First-principles data

the reactant complex of the gas-phase oxidative addition Pt(CH3)2 + CH3CH2I → Pt(C2H5)(CH3)2I, singlet / ωB97M-V//ωB97X-D3(BJ) (remark: not checked against measurements) / relative enthalpy at 298 K (vs. separated reactants) -68.6 kJ/mol
the reactant complex of the gas-phase ligand exchange WF6 + AlCl3 → WClF5 + AlCl2F, singlet / PBE0-D3(BJ)//ωB97X-D3(BJ) (remark: not checked against measurements) / relative enthalpy at 298 K (vs. separated reactants) -34.4 kJ/mol
the product complex of the gas-phase ligand exchange GaF3 + BCl3 → GaClF2 + BCl2F, singlet / PBE0-D3(BJ)//ωB97X-D3(BJ) (remark: not checked against measurements) / relative enthalpy at 298 K (vs. separated reactants) -122.3 kJ/mol
reactant complex of the gas-phase reaction Si(CH3)3(NHSi(CH3)3) + SiF(OH)(OSiH3)2 → Si(CH3)3(OSiF(OSiH3)2) + Si(CH3)3(NH2), singlet; second reactant: a molecular model of a silanol beside a fluoride; surface modeled: silica / ωB97M-V//ωB97X-D3(BJ) (remark: not checked against measurements) / relative enthalpy at 298 K (vs. separated reactants) -41.3 kJ/mol